{"compound": "monoclinic SnCrKO4", "space_group": "Pm, #6", "method": "r2SCAN with spin–orbit coupling", "magneto-crystalline anisotropy energy density K_MCA [MJ/m³]": 0.098, "magnetocrystalline anisotropy (MCA) [meV per magnetic atom]": 0.063}
{"compound": "tetragonal AlPd4Y5", "space_group": "P4/mmm, #123", "method": "r²SCAN", "mean Bader effective charge QB of Y [e]": 1.60, "mean Bader effective charge QB of Pd [e]": -1.66, "mean Bader effective charge QB of Al [e]": -1.35}
{"compound": "Na2Mg3(SO4)3(OH)2·4H2O", "space_group": "Cmc21", "method": "HSE", "calculated Eg (direct) [eV]": 7.01, "calculated band gap including spin-orbit coupling [eV]": 6.97}
{"compound": "rhombohedral Ga2Rh3S2", "space_group": "R-3m, #166", "method": "r²SCAN", "bulk elastic modulus [GPa]": 124}
{"compound": "CeCo4B", "space_group": "P6/mmm", "method": "r²SCAN", "imaginary part of the interband dielectric function at 3 eV": 19, "imaginary part of the interband dielectric function at 5 eV": 6.8}
{"compound": "Eu3Sc2Sb3O14", "space_group": "Cm", "method": "r²SCAN", "average volume per atom [Å3/atom]": 13.1}
{"compound": "tetragonal Au7Sr2Sb", "space_group": "P-4m2, #115", "method": "r²SCAN", "imaginary part of the interband dielectric function at 3 eV": 7.3, "imaginary part of the interband dielectric function at 5 eV": 5.7}
{"compound": "trigonal PuMg2Ba3O9", "space_group": "P-3m1, #164", "method": "r²SCAN", "spontaneous magnetization [T]": 0.055, "spin polarization of the density of states at the Fermi level [%]": -100}
{"compound": "CoAl2Cl8", "space_group": "C2/c", "method": "r2SCAN+U+rVV10", "shear modulus G [GPa]": 7.5, "Young's modulus of elasticity [GPa]": 18.9, "Poisson ratio": 0.25, "calculated density [g/cm3]": 2.42, "K [GPa]": 11.6, "elastic anisotropy (universal index)": 2.0}
{"compound": "tetragonal AgPd2La2", "space_group": "P4/mbm, #127", "method": "r²SCAN", "zz component of the La electric-field-gradient tensor in its principal axis system [×10²¹ V/m²]": -3.33, "La quadrupolar asymmetry parameter ηQ": 0.69, "La NQCC (absolute value) [MHz]": 16.6, "highest zero-field quadrupole resonance frequency of the La nuclei [MHz]": 3.37, "zz component of the Pd electric-field-gradient tensor in its principal axis system [×10²¹ V/m²]": 8.87, "Pd quadrupolar asymmetry parameter ηQ": 0.48}
{"compound": "rhombohedral RhCo3Ti4", "space_group": "R-3m, #166", "method": "r²SCAN", "titanium 3d density of states at the Fermi energy per eV per titanium atom": 0.94, "cobalt 3d density of states at the Fermi energy per eV per cobalt atom": 0.25, "rhodium 4d density of states at the Fermi energy per eV per rhodium atom": 0.18}
{"compound": "rhombohedral RhS2H", "space_group": "R3m, #160", "method": "r2SCAN+rVV10", "me* [m₀]": 0.52}
{"compound": "Hf5Ga3", "space_group": "P63/mcm", "method": "r²SCAN", "net spin moment [μ_B/atom]": 0.10}
{"compound": "monoclinic MnPbCl5", "space_group": "C2/c, #15", "method": "r2SCAN+U+rVV10", "net spin moment [μ_B/atom]": 0.00}
{"compound": "tetragonal ZnCoLa2N", "space_group": "P4/mmm, #123", "method": "r²SCAN", "magnetic moment on the cobalt atom [Bohr magnetons]": 1.57, "magnetic moment on the zinc atom [Bohr magnetons]": 0.05, "magnetic moment on the nitrogen atom [Bohr magnetons]": 0.16}
{"compound": "hexagonal Bi3AgZr5", "space_group": "P63/mcm, #193", "method": "r²SCAN", "zz component of the Ag electric-field-gradient tensor in its principal axis system [×10²¹ V/m²]": -1.38, "Ag quadrupolar asymmetry parameter ηQ": 0.00, "zz component of the Bi electric-field-gradient tensor in its principal axis system [×10²¹ V/m²]": 6.49, "Bi quadrupolar asymmetry parameter ηQ": 0.15, "Bi NQCC (absolute value) [MHz]": 66.2, "highest zero-field quadrupole resonance frequency of the Bi nuclei [MHz]": 11.0}
{"compound": "Mg3Ni3PtO8", "space_group": "R-3m", "method": "r2SCAN+U", "first-order pressure coefficient of the electronic gap [meV/GPa]": -2.4, "calculated volumetric deformation potential of the energy gap [eV]": 0.39, "calculated volume deformation potential of the minimum direct band gap [eV]": -0.46, "logarithmic derivative of the magnetic moment with respect to volume": -0.01, "K [GPa]": 161}
{"compound": "CsCr(SeO4)2", "space_group": "P-3", "method": "r²SCAN", "me* [m₀]": 7.30}
{"compound": "cubic AlPtNiHf", "space_group": "F-43m, #216", "method": "r²SCAN", "enthalpy of formation [eV/atom]": -0.86}
{"compound": "monoclinic WCs2O4", "space_group": "C2/m, #12", "method": "r2SCAN with spin–orbit coupling", "valence-band spin splitting [meV]": 0.00, "valence-band spin-splitting coefficient α [eV Å]": 0.00, "conduction-band spin splitting Δc [meV]": 0.00, "conduction-band spin-splitting coefficient α [eV Å]": 0.00}
{"compound": "tetragonal GaPtRhZr", "space_group": "I-4m2, #119", "method": "r²SCAN", "mean Zr Bader volume [Å^3]": 12.2, "mean Rh Bader volume [Å^3]": 17.8, "mean Pt Bader volume [Å^3]": 20.5, "mean Ga Bader volume [Å^3]": 13.3}
{"compound": "monoclinic AlGaSe3", "space_group": "Cc, #9", "method": "HSE", "calculated Eg (direct) [eV]": 2.51, "calculated band gap including spin-orbit coupling [eV]": 2.47}
{"compound": "tetragonal AlIr4Ca2Ge3", "space_group": "P-4m2, #115", "method": "r²SCAN", "Re εr at 633 nm wavelength": -2.4, "absorptive part ε2 of the complex permittivity for 633 nm light": 17}
{"compound": "tetragonal Cu3Pd4Mn", "space_group": "P4/mmm, #123", "method": "r²SCAN", "remark": "metallic, and in good metals electrons carry most of the heat", "B/G ratio": 3.21, "longitudinal speed of sound [km/s]": 4.75, "transverse speed of sound [km/s]": 2.23, "average acoustic velocity [km/s]": 2.51, "Debye temperature TD [K]": 313, "minimum phonon thermal conductivity [W/m-K]": 0.90}
{"compound": "orthorhombic Sn2Mg5", "space_group": "Cmcm, #63", "method": "r²SCAN", "worst-axis resistivity scaling figure of merit ρ0 × λ [×10⁻¹⁶ Ω m²]": 47.8}
{"compound": "monoclinic C16H16ClNO2S2", "space_group": "Pc, #7", "method": "r2SCAN+rVV10", "Cl NQCC (absolute value) [MHz]": 69.6, "highest zero-field quadrupole resonance frequency of the Cl nuclei [MHz]": 34.9}
{"compound": "CsCl-type PbLi", "method": "r²SCAN", "ωp [eV]": 9.80, "r.m.s. Fermi speed [×10⁵ m/s]": 15.9, "λ × ρ0 [×10⁻¹⁶ Ω m²]": 8.28}
{"compound": "orthorhombic Al9Cu2Ca3", "space_group": "Immm, #71", "method": "r²SCAN", "bare Drude plasma energy [eV]": 4.40, "minimum Drude plasma frequency over polarization directions [eV]": 3.66, "lowest plasmon excitation energy [eV]": 13.85, "−ε1/ε2 at 633 nm": 0.16, "solar energy absorption of an opaque layer [%]": 37, "light transmittance τv of a 10 nm layer [%]": 19}
{"compound": "monoclinic SnYF7", "space_group": "P21/c, #14", "method": "r²SCAN", "elastic stiffness C46 [GPa]": -21.9}
{"compound": "triclinic Pd3MnBi2O8", "space_group": "P-1, #2", "method": "r2SCAN+U", "DOS(EF) [per eV per atom]": 0.26}
{"compound": "cubic In2Ni6N", "space_group": "Fm-3m, #225", "method": "r²SCAN", "enthalpy of formation [eV/atom]": -0.11}
{"compound": "hexagonal InZr6Sc", "space_group": "P-6m2, #187", "method": "r²SCAN", "DOS(EF) [per eV per atom]": 0.49}